First-principles data

1. HgZnS2 (space group P3m1): PBEsol (remark: without LO-TO splitting) highest optical phonon frequency at Γ 325 cm-1
2. LiScS2 (space group R-3m), -3% biaxial strain in the (0001) plane: r²SCAN (remark: without LO-TO splitting) highest optical phonon frequency at Γ 393 cm-1